DFT results

InSbY₃Al₃N₈ (#6) was studied in GGA-PBE, where its density ρ equals 5.051 g/cm^3, its avg. NN distance r_NN equals 2.005 angstrom, its lattice parameter a equals 6.167 angstrom, its unit cell dimension b equals 3.384 angstrom, its unit-cell parameter c equals 10.97 angstrom and its angle between the a and c axes of the conventional cell equals 90.39 deg. The (010) surface of AlH3 (Pnnm) (3.7 Å film) was studied in GGA-PBEsol, where its E_surf equals 0.50 J m⁻². Within GGA-PBE, ordered PtGe₀.₅Si₀.₅ (#11) is found to have a minimum atomic pair distance r_min of 2.417 angstrom. Within r2SCAN meta-GGA, SnGe₂Si₇C₂ (#8) is found to have a density ρ of 3.793 g/cm^3, an avg. NN distance r_NN of 2.120 angstrom, a lattice parameter a of 16.09 angstrom, a unit cell dimension b of 3.611 angstrom, a unit-cell parameter c of 7.514 angstrom and an angle between the a and c axes of the conventional cell of 103.6 deg. A (0001) slab of ordered Si₀.₅Ge₀.₅ (#187) (19.4 Å layer with hydrogen surface passivation) was studied in SCAN, where its ionization potential equals 4.45 eV. A two-dimensional structure of SnPtSSe₃ (#6) (2 layers thick) was studied in r2SCAN+rVV10 (remark: doubtful), where its ionization potential equals 5.53 eV. A (110) slab of Mn₂NiZn (#123) (8.2 Å thick) was studied in GGA-PBE, where its work function Φ equals 4.13 eV. A Sb atom occupying a Si lattice site in FeB-type TiSi (Sb doping level: 6.25%) was studied in GGA-PBEsol, where its electronic density of states near the Fermi level (within about 0.4 eV) equals 0.420 states/eV per atom. A two-dimensional structure of α-Bi₂Se₃ (3 layers thick) was studied in DFT-LDA, where its average electron effective mass equals 0.09 m0. A Pb atom occupying an Al lattice site (site 4 of 4) in Al₄Ga₃P₅As₂ (#160) (Pb doping level: 25%) was studied in PBE+D3(BJ) (remark: doubtful), where its net spin magnetisation per cell equals 0.499 Bohr magnetons and its max. atomic spin moment m_s equals 0.202 Bohr magnetons. A (001)-cut slab of TaC (ca. 9 Å thick, outermost tantalum exchanged for zirconium) was studied in GGA-PBEsol, where its electronic density of states near the Fermi level (within about 0.2 eV) equals 0.244 states/eV per atom. chalcopyrite CdSiAs₂ was studied in DFT-LDA, where its atomic volume equals 23.2 Å³/atom. α-SnO (#129) was studied in PBE+D3, where its computed minimum direct band gap equals 1.995 eV. In experiments on SnO (P4/nmm), the smallest direct gap is 2.5 eV. Within GGA-PBEsol, a C atom occupying a N lattice site in ordered Hf₀.₅Ti₀.₅N (#164) (C doping level: 12.5%) is found to have an electronic density of states near the Fermi level (within about 0.4 eV) of 0.349 states/eV per atom. Within GGA-PBEsol, the (110) surface of KNaH2 (P4/mmm) (10.3 Å film) is found to have an ionization potential of 3.71 eV. The (11-20) surface of Pb3SSeTe (P3m1) (6.5 Å film) was studied in r2SCAN meta-GGA, where its ionization potential equals 4.62 eV.